{"formula": "a-Si₃N₄ surface at coverages of 4.3 nm⁻² for NH₂ and 4.3 nm⁻² for NH", "case": "etch step (*N)3Si(NH2) + HF(g) + NH3(g) → (*N)2SiF(NH2) + *NH + NH3(g) (HF breaking the Si-N back bond, with NH3 as the proton's relay), at the Si that starts bonded to N at 1.72, N at 1.75, N at 1.77 and N at 1.77 Å, whose 1.77 Å bond breaks, 1.16 nm² cell", "xc": "r2SCAN+rVV10", "remark": "its edge-sharing tetrahedra may be unusually reactive; one patch of a glass that a learned potential made; one site of one small amorphous model; the surface is metastable, as it has a lower form", "zero-point contribution to ΔE_rxn from separated reactants to separated products [eV]": 0.13}
{"formula": "mono-Cl-terminated Ge(111), one Cl per top-layer Ge", "case": "etch step (*Ge)GeCl3 + HCl(g) → *GeH + GeCl4(g) (HCl breaking the last Ge-Ge back bond; once the site has reacted with 2 HCl), 1.25 nm² cell", "xc": "r2SCAN+rVV10", "remark": "includes the strain of a crowded layer; other bonds change too", "zero-point vibrational energy correction to the overall reaction energy, separated reactants to separated products [eV]": 0.03}
{"formula": "non-crystalline TiO₂", "case": "reaction Ti-O + NH3 → Ti-NH2 + H-O of one molecule with one Ti-O bond, at one 2.02 Å bond picked as typical, with the attacked Ti bonded to 6 O, and the leaving O to 3 Ti at angles of 109° and 129° to the bond", "xc": "r2SCAN+rVV10", "remark": "a learned potential made the glass; other bonds change too; the attacked bond doesn't fully break", "change in zero-point energy on reaction (from the free molecule and the empty glass) [eV]": 0.14}
{"formula": "a-SiOCN (11 at.% H, Si₄₀O₄₀N₁₈C₁₀H₁₄ supercell)", "case": "reaction Si-C + H2O → Si-OH + H-C of one molecule with one Si-C bond, at one 1.88 Å bond picked as typical, with the attacked Si bonded to 2 O, 1 N and 1 C, and the leaving C to 4 Si at angles of 105°, 111° and 122° to the bond", "xc": "r2SCAN+rVV10", "remark": "the glass is a bond-switching model; other bonds change too", "change in zero-point energy on reaction (from the free molecule and the empty glass) [eV]": 0.16}
{"formula": "Si₀.₅Ge₀.₅(100)-(2×1):H (one H per dimer atom)", "case": "etch step (*Si)SiF3 + HF(g) + H2O(g) → *SiH + H2O(g) + SiF4(g) (HF breaking the last Si-Si back bond, with H2O as the proton's relay; once the site has reacted with 2 HF), at the Si that starts bonded to F at 1.58, F at 1.59, F at 1.59 and Si at 2.33 Å, whose 2.33 Å bond breaks, 1.22 nm² cell", "xc": "r2SCAN+rVV10", "remark": "may include the relief of strain in an etched pit; one random arrangement of the alloy", "zero-point contribution to ΔE_rxn from separated reactants to separated products [eV]": 0.02}
{"formula": "otherwise uncovered silicon (001) surface with 2×1 periodicity", "case": "reaction GeH2* → Ge* + H2(g) (elimination from an adsorbed fragment; the group's H leaves with one of its own H atoms) bridging the two atoms of one dimer (Si and Si), 2.36 nm² cell", "xc": "r2SCAN+rVV10", "ΔZPE of reaction (to separated products) [eV]": -0.14}
{"formula": "silicon (amorphous, hydrogenated, 10 at.% H, cell formula H₁₂Si₁₀₈)", "case": "reaction Si-Si + NH3 → Si-NH2 + H-Si of one molecule with one Si-Si bond, at one 2.48 Å bond picked for a low transition state, with the attacked Si bonded to 1 H and 3 Si, and the leaving Si to 4 Si at angles of 101°, 118° and 126° to the bond", "xc": "r2SCAN+rVV10", "remark": "a learned potential made the glass; some cells of the glass have a lower form", "change in zero-point energy on reaction (from the free molecule and the empty glass) [eV]": -0.03}
{"formula": "Ir(111) with 1.0 F/nm² on the terrace", "case": "etch step *Ir + *F → IrF(g) (the Ir is an adatom, and takes F from the terrace), 1.02 nm² cell", "xc": "r2SCAN+rVV10", "remark": "another form of the site takes a further ligand with no barrier; the open-shell product is less sure", "ΔZPE of reaction with the products at infinite separation [eV]": -0.02}
{"formula": "α-cristobalite SiO2(101) with 4.9 single silanols per nm²", "case": "reaction O-Zr(NMe2)3* + NH3 → O-Zr(NH2)(NMe2)2* + HNMe2 (co-reactant's ligand exchange; following O-H* + Zr(NMe2)4 → O-Zr(NMe2)3* + HNMe2; the grafted Zr is bonded to one O and one OH of the surface), 1.63 nm² cell", "xc": "r2SCAN+rVV10", "remark": "other bonds change too", "zero-point vibrational energy (ZPVE) correction to the reaction energy between separated reactants and separated products [eV]": 0.14}
{"formula": "Mo(110) with 3.6 Cl/nm² on the terrace", "case": "etch step *MoOCl + *Cl → MoOCl2(g) (the Mo is an adatom, and takes Cl from the terrace), 1.12 nm² cell", "xc": "r2SCAN+rVV10", "remark": "the open-shell product is less sure", "ΔZPE of reaction with the products at infinite separation [eV]": -0.04}
{"formula": "otherwise clean GaN(10-10)", "case": "reaction NH2* + H* → NH* + H2(g) (elimination from an adsorbed fragment; the group's H leaves with the other site's H, and its N atom bonds to that site) at two bonded surface atoms (Ga-NH2 and N-H), 1.32 nm² cell", "xc": "r2SCAN+rVV10", "ΔZPE of reaction (to separated products) [eV]": -0.32}
{"formula": "stepped (0001) surface of 4H-SiC (bilayer step height), all other surface sites capped by H", "case": "reaction H(g) + CH3* → CH4(g) (abstraction by a radical) at a surface C atom at a step's edge, a neighbouring C bears H, 2.62 nm² cell", "xc": "r2SCAN+rVV10", "zero-point vibrational energy (ZPVE) correction to the reaction energy between separated reactants and separated products [eV]": 0.14}
{"formula": "non-crystalline Al₂SiO₅", "case": "reaction Si-O + HF → Si-F + H-O of one molecule with one Si-O bond, at one 1.61 Å bond picked for a low product, with the attacked Si bonded to 4 O, and the leaving O to 1 Si and 1 Al at an angle of 155° to the bond", "xc": "r2SCAN+rVV10", "remark": "a learned potential made the glass; other bonds change too; the molecule splits at another bond first", "change in zero-point energy on reaction (from the free molecule and the empty glass) [eV]": 0.12}
{"formula": "bare tetragonal SrTiO3(001), TiO2-ended", "case": "etch step *TiF + HF(g) → *TiF-F + H (on 1 O) (HF splitting its H-F bond; once the site has reacted with 1 HF), 1.21 nm² cell", "xc": "r2SCAN+rVV10", "remark": "a surface atom is also pulled from its site", "zero-point vibrational energy correction to the reaction energy, separated reactants to product [eV]": 0.09}
{"formula": "hydroxylated α-Al₂O₃ substrate, (0001) face, bridging OH site density 15.3 nm⁻²", "case": "reaction O-H* + Mo(NtBu)2(NMe2)2 → O-Mo(NtBu)2(NMe2)* + HNMe2 (first ligand exchange), 1.37 nm² cell", "xc": "r2SCAN+rVV10", "remark": "other bonds change too", "zero-point vibrational energy (ZPVE) correction to the reaction energy between separated reactants and separated products [eV]": 0.00}
{"formula": "clean Si(001)-2×1, strained by +3.0% in its plane, with its top layer of As", "case": "reaction 2 As (top layer) → As2(g) + a dimer vacancy (desorption of a group V dimer) at the two atoms of one dimer (bare As and bare As), 2.51 nm² cell", "xc": "r2SCAN+rVV10", "remark": "for the first to leave a perfect terrace", "ΔZPE of reaction (to separated products) [eV]": -0.07}
{"formula": "otherwise clean Si0.75Ge0.25(001)-2×1", "case": "reaction Cl* + H* → HCl(g) (recombinative desorption) at the two atoms of one dimer (Si-Cl and Si-H), 2.41 nm² cell", "xc": "r2SCAN+rVV10", "remark": "one random arrangement of the alloy; the surface rearranged as it relaxed", "ΔZPE of reaction (to separated products) [eV]": -0.08}
{"formula": "amorphous HfO2", "case": "reaction Hf-O + H2 → Hf-H + H-O of one molecule with one Hf-O bond, at one 2.2 Å bond picked as typical, with the attacked Hf bonded to 8 O, and the leaving O to 3 Hf at angles of 103° and 144° to the bond", "xc": "r2SCAN+rVV10", "remark": "a learned potential made the glass; other bonds change too; the attacked bond doesn't fully break", "change in zero-point energy on reaction (from the free molecule and the empty glass) [eV]": 0.26}
{"formula": "bare C54-TiSi2(001)", "case": "etch step Cl2(g) → 2 Cl (each on 1 Ti) (Cl2 breaking its Cl-Cl bond), 1.57 nm² cell", "xc": "r2SCAN+rVV10", "remark": "the surface is metastable, as it has a lower form", "zero-point vibrational energy correction to the reaction energy, separated reactants to product [eV]": 0.02}
{"formula": "Nb(110) with 0.8 F/nm² on the terrace", "case": "etch step *NbF + *F → NbF2(g) (the Nb is an adatom, and takes F from the terrace), 1.23 nm² cell", "xc": "r2SCAN+rVV10", "remark": "the open-shell product is less sure", "ΔZPE of reaction with the products at infinite separation [eV]": -0.06}
{"formula": "borophosphosilicate glass with three B and two P to 14 Si (modelled as Si28B6P4O75)", "case": "reaction P-O + NH3 → P-NH2 + H-O of one molecule with one P-O bond, at one 1.57 Å bond picked as typical, with the attacked P bonded to 4 O, and the leaving O to 1 P and 1 Si at an angle of 138° to the bond", "xc": "r2SCAN+rVV10", "remark": "the glass is a bond-switching model", "change in zero-point energy on reaction (from the free molecule and the empty glass) [eV]": 0.10}
{"formula": "non-crystalline Al₃O₃N", "case": "reaction Al-O + H2O → Al-OH + H-O of one molecule with one Al-O bond, at one 1.84 Å bond picked as typical, with the attacked Al bonded to 3 O and 1 N, and the leaving O to 3 Al at angles of 112° and 141° to the bond", "xc": "r2SCAN+rVV10", "remark": "a learned potential made the glass; other bonds change too; the molecule falls apart with no barrier", "change in zero-point energy on reaction (from the free molecule and the empty glass) [eV]": 0.16}
{"formula": "non-crystalline La₂Si₂O₇", "case": "reaction La-O + H2O → La-OH + H-O of one molecule with one La-O bond, at one 2.75 Å bond picked for a low transition state, with the attacked La bonded to 8 O, and the leaving O to 1 Si and 2 La at angles of 92° and 98° to the bond", "xc": "r2SCAN+rVV10", "remark": "a learned potential made the glass; other bonds change too; the attacked bond doesn't fully break; the product is barely a minimum", "change in zero-point energy on reaction (from the free molecule and the empty glass) [eV]": 0.08}
{"formula": "amorphous Si2N2O", "case": "reaction Si-N + HBr → Si-Br + H-N of one molecule with one Si-N bond, at one 1.76 Å bond picked as typical, with the attacked Si bonded to 1 O and 3 N, and the leaving N to 3 Si at angles of 134° and 139° to the bond", "xc": "r2SCAN+rVV10", "remark": "a learned potential made the glass; the molecule splits at another bond first", "change in zero-point energy on reaction (from the free molecule and the empty glass) [eV]": 0.18}